Simulation summary

A neutral Ga-on-Al antisite (next to 4 As) in Ga5Al2As6Sb (Cm) (42-atom cell, from the pure elements) was studied in DFT (PBEsol) (remark: doubtful: it relaxed to a cell whose proportions differ from the given one's by over 8%), where its defect formation energy equals 0.24 eV. Within DFT (PBEsol), Ge₅Si (C2/m, monoclinic) is found to have a calculated widest gap near the Fermi level of 0.214 eV and a calculated gap between filled and empty levels of 0.214 eV. tetragonal scheelite bismuth orthovanadate(101) (4.7 Å film) was studied in HLE16, where its ionization potential equals 8.06 eV. Within DFT (PBEsol), Ir₃Rh₃TiAl (Fmmm, orthorhombic) is found to have an energy of formation of -0.55 eV per atom.